DFT results

| Formula | System | Method | Remark | Residual resistivity [μΩ·cm] |
|---|---|---|---|---|
| Co20Si80 (amorphous) | melt-quench model, fixed atomic positions | r²SCAN + Kubo-Greenwood on PBEsol geometries | this method missed its lab check on glasses; such Si-rich glasses come out far too low; not fully relaxed; a learned potential made the glass | 226 |